Computed values

With r2SCANh, we obtain for La₅Lu₃Hf₈O₂₈ [R32] a calculated lowest direct bandgap of 5.32 eV, a calculated SOC-corrected band gap of 5.24 eV, a ρ_calc of 8.52 g cm⁻³ and an energy above the convex hull of competing phases of 33 meV per atom.